[GGA-PBE] AlBa₂SbO₆ [Fm-3m]: K0 = 145 GPa
[r2SCAN meta-GGA] LiLaSiO4 [Pna21]: ρ = 4.54 g/cm3, energy above the convex hull of competing phases = 5 meV/atom, crystal binding energy relative to isolated atoms = 6.30 eV per atom
[r2SCAN+rVV10] potassium nickel antimonide KNiSb [P6₃/mmc]: magnetic moment per atom = 0.00 Bohr magnetons per atom
[r2SCAN meta-GGA] Ce-Tl compound Ce₃Tl₅ [Cmcm]: maximum atomic magnetic moment μ_max = 1.08 μ_B, Js = 0.05 T, abs((N_↑ − N_↓)/(N_↑ + N_↓)) at EF = 6 %, energetic preference for ferromagnetism over the lowest-lying alternative ordering = -9 meV per magnetic atom
[HSE06 hybrid DFT] PON [I212121]: calculated lowest direct bandgap = 7.24 eV
[GGA-PBE] Ge [I4/mcm]: ρ = 6.19 g/cm3, energy above the convex hull of competing phases = 306 meV/atom, crystal binding energy relative to isolated atoms = 3.42 eV per atom, electronic DOS g(EF) = 0.43 per eV per atom [experimental value: Ge (Fd-3m): cohesive energy 377 kJ/mol (atomisation enthalpy); Ge (diamond cubic, Fd-3m): density 5.323 g/cm³ (293 K)]
[r2SCAN+rVV10] MnNH₃Te [P2₁/m]: formation energy = -0.46 eV per atom
[r2SCAN+U] nickel manganese fluoride Ni₄Mn₅F₁₈ [P4₂/mnm]: volume per atom = 12.3 Å³/atom
[r2SCAN meta-GGA] L21 ZnCo₂Ge: volume per atom = 11.5 Å³/atom
[r2SCAN meta-GGA] Lu2NbO5(OH) [P-1], no spin: calculated energy gap = 3.86 eV
[r2SCAN meta-GGA] KCu(CO3)2 [R-3]: ρ = 3.09 g/cm3, energy above the convex hull of competing phases = 13 meV/atom, crystal binding energy relative to isolated atoms = 5.07 eV per atom
[r2SCAN meta-GGA] iron indium tin sulfide Fe₃InSnS₂ [R-3m]: formation energy = -0.24 eV per atom